We ran DFT-r2SCAN on Cu₂CdTiS₂Se₂ (Fmm2) and found that its E_f is -0.79 eV atom⁻¹.
When BaIrAs₂ (R3̄m) is calculated with DFT-PBEsol, the E_f is -0.71 eV atom⁻¹.
We ran AM05 on Mg₃Al₃Sb₃SO₂ (Cm) (remark: doubtful: it includes the strain energy of another functional's geometry) and found that its E_f is -0.91 eV atom⁻¹.
We ran MACE-MPA-0 (machine-learned potential) on In2AlGaSe4 (C2) and found that its E_f is -0.60 eV atom⁻¹.
When YWN₃ (Pm) is calculated with DFT-HSE06 (remark: doubtful: it includes the strain energy of another functional's geometry), the E_f is -0.98 eV atom⁻¹.
When CaZnSi₂N₄ (I4̄) is calculated with DFT-PBEsol, the E_f is -1.08 eV atom⁻¹.
When InGaAsP (R3m) is calculated with DFT-HSE06, the E_f is -0.22 eV atom⁻¹.
When Pd5CdSe (P4/mmm) is calculated with PET-MAD-S 1.6 (machine-learned potential), the E_f is -0.32 eV atom⁻¹.
We ran r2SCAN+SOC on MgCd₃Zr₄Zn₄ (I4mm) and found that its E_f is -0.13 eV atom⁻¹.
When delta-Pd₂Al₃ is calculated with optB88-vdW, the E_f is -0.79 eV atom⁻¹.
When In₂GaAlSb₄ (Pmm2) is calculated with DFT-r2SCAN, the E_f is -0.23 eV atom⁻¹.
We ran DFT-PBEsol on Mg₂Zn₂Se₃Te (Cm) and found that its E_f is -0.80 eV atom⁻¹.